Relaxed structures from a DFT study of one Sc atom on free-standing monolayer 1T-PtSe2 with two Se vacancies, one in each face and as close as they can be

They can include metastable forms and reference structures, such as a clean host or a free molecule. Learned potentials proposed many of the starting structures, and made any amorphous part.

A slab (Pt16ScSe30, net moment 1 μB), relaxed in r2SCAN+rVV10:
47
Lattice="14.737 0 0 -7.3685 12.7626 0 0 0 17" pbc="T T F"
Se 4.831 2.794 6.914
Se 0.865 2.462 6.974
Se 2.735 5.763 7.038
Se -2.785 9.045 7.018
Se 0.898 9.029 6.993
Se 4.641 9.086 7.046
Se 8.249 9.072 7.038
Se -0.931 12.241 7.027
Se 2.798 12.242 7.049
Se -4.707 12.268 7.032
Se 8.339 2.673 7.08
Se -0.928 5.802 7.106
Se 10.179 5.813 7.101
Se 6.452 5.869 7.094
Se 12.063 2.607 7.165
Pt 13.733 0.877 7.914
Pt 2.791 1.569 8.31
Pt 2.752 7.956 8.313
Pt -2.821 11.185 8.314
Pt 0.918 11.161 8.334
Pt 6.467 1.603 8.364
Pt 10.153 1.594 8.414
Pt 0.894 4.746 8.427
Pt 4.628 4.792 8.382
Pt 8.304 4.8 8.407
Pt -0.94 7.98 8.352
Pt 6.457 8.031 8.407
Pt 10.101 8.02 8.353
Pt 4.588 11.156 8.439
Pt 8.153 11.397 8.376
Pt -2.738 4.768 8.491
Sc 0.505 1.907 9.541
Se 4.579 0.546 9.631
Se 12.065 0.501 9.645
Se -4.686 10.177 9.626
Se 8.292 0.502 9.7
Se 6.459 3.727 9.711
Se 0.929 6.911 9.65
Se 4.584 6.939 9.699
Se 8.293 6.95 9.718
Se -2.801 6.975 9.702
Se 2.709 10.045 9.65
Se -0.945 10.107 9.658
Se 6.465 10.208 9.702
Se 2.754 3.65 9.754
Se 10.125 3.71 9.762
Se -0.887 4.09 10.086

A slab (Pt16ScSe30, net moment 1 μB), relaxed in r2SCAN+rVV10:
47
Lattice="14.737 0 0 -7.3685 12.7626 0 0 0 17" pbc="T T F"
Se 11.794 2.795 6.969
Se 0.971 2.661 7.088
Se -2.768 9.079 7.143
Se 0.927 9.086 7.145
Se 4.643 2.715 7.16
Se 8.295 2.701 7.176
Se -0.926 5.884 7.159
Se 2.744 5.85 7.151
Se 6.44 5.911 7.174
Se 10.124 5.89 7.163
Se 8.273 9.123 7.219
Se 4.647 9.151 7.194
Se -4.671 12.267 7.163
Se -0.915 12.282 7.154
Se 2.831 12.283 7.2
Pt 6.455 12.394 7.234
Pt 2.767 1.618 8.428
Pt 6.447 1.635 8.499
Pt 10.139 1.648 8.511
Sc 13.604 1.82 8.507
Pt -2.774 4.836 8.486
Pt 0.899 4.804 8.486
Pt 4.592 4.809 8.491
Pt 8.28 4.835 8.495
Pt -4.612 8.024 8.481
Pt -0.918 8.021 8.474
Pt 2.771 8.011 8.456
Pt 6.46 8.051 8.524
Pt -6.441 11.215 8.53
Pt -2.776 11.21 8.458
Pt 0.94 11.213 8.476
Pt 4.613 11.226 8.594
Se 4.553 0.564 9.791
Se 8.305 0.575 9.813
Se 2.73 3.706 9.795
Se 6.443 3.765 9.83
Se 10.122 3.78 9.822
Se -2.765 6.96 9.798
Se 0.929 6.951 9.785
Se 4.599 6.952 9.799
Se 8.296 6.957 9.834
Se 2.721 10.102 9.831
Se -4.577 10.155 9.823
Se -0.92 10.152 9.793
Se 6.475 10.196 9.874
Se 11.839 0.507 10.031
Se -0.939 3.989 10.021

A slab (Pt16ScSe30, net moment 1 μB), relaxed in r2SCAN+rVV10:
47
Lattice="14.737 0 0 -7.3685 12.7626 0 0 0 17" pbc="T T F"
Se 0.988 2.756 6.969
Se 11.729 2.801 6.978
Se -4.721 12.246 7.127
Se 4.605 2.688 7.169
Se 8.23 2.664 7.215
Se -0.988 5.88 7.179
Se 2.696 5.85 7.187
Se 6.383 5.866 7.207
Se 10.07 5.867 7.202
Se -2.827 9.049 7.166
Se 8.209 9.035 7.178
Se 0.864 9.058 7.17
Se 4.581 9.095 7.21
Se -0.974 12.249 7.201
Se 2.772 12.244 7.205
Pt 2.686 1.611 8.407
Pt 6.392 1.599 8.543
Pt 10.105 1.617 8.514
Sc -1.033 1.884 8.492
Pt 0.85 4.798 8.489
Pt 4.534 4.786 8.524
Pt 8.227 4.799 8.526
Pt 11.914 4.813 8.514
Pt -0.981 8.001 8.505
Pt 2.707 7.99 8.501
Pt 6.394 8.002 8.543
Pt 10.072 7.999 8.52
Pt -2.855 11.186 8.476
Pt 0.886 11.183 8.508
Pt 8.223 11.179 8.471
Pt 4.562 11.169 8.572
Se 4.467 0.544 9.806
Se 8.276 0.541 9.849
Pt 0.753 0.6 9.767
Se 2.662 3.682 9.799
Se 10.082 3.737 9.841
Se -2.816 6.932 9.837
Se 0.86 6.922 9.824
Se 4.536 6.926 9.846
Se -0.992 10.134 9.825
Se 2.673 10.092 9.84
Se -4.69 10.151 9.781
Se 6.426 10.173 9.838
Se 11.925 0.482 9.913
Se 6.383 3.734 9.854
Se 8.236 6.929 9.857
Se -0.972 3.938 10.031

A slab (Pt16ScSe30, net moment 1 μB), relaxed in r2SCAN+rVV10:
47
Lattice="14.737 0 0 -7.3685 12.7626 0 0 0 17" pbc="T T F"
Se 4.814 2.813 7.064
Se 11.782 2.758 7.087
Se 8.25 8.874 7.088
Se 8.31 2.69 7.213
Se -0.935 5.853 7.19
Se 2.752 5.869 7.207
Se 6.454 5.903 7.214
Se 10.142 5.89 7.238
Se -2.796 9.076 7.19
Se 0.917 9.072 7.168
Se 4.639 9.134 7.241
Se -0.939 12.262 7.206
Se 2.831 12.264 7.24
Se 0.854 2.57 7.28
Se -4.744 12.269 7.278
Pt 6.452 1.635 8.526
Pt 2.813 1.658 8.517
Pt 0.899 4.784 8.519
Pt 4.612 4.821 8.526
Pt 8.291 4.821 8.532
Pt 11.965 4.792 8.532
Pt -0.934 8.003 8.493
Pt 2.763 8.019 8.511
Pt 10.103 8.017 8.533
Pt -2.805 11.2 8.518
Pt 0.929 11.197 8.511
Pt 10.128 1.618 8.568
Pt 13.749 1.563 8.641
Pt 6.436 8.013 8.569
Pt 4.625 11.213 8.635
Pt 8.199 11.179 8.639
Sc 0.955 0.586 9.834
Se 0.901 6.939 9.821
Se -0.938 10.124 9.821
Se 8.277 0.539 9.877
Se 11.955 0.546 9.936
Se 4.592 0.561 9.859
Se -0.924 3.734 9.863
Se 2.752 3.746 9.86
Se 6.447 3.756 9.854
Se 10.124 3.751 9.874
Se 4.575 6.949 9.878
Se 8.281 6.943 9.875
Se -2.75 6.954 9.866
Se -4.627 10.147 9.861
Se 2.716 10.11 9.854
Se 6.422 10.133 9.935
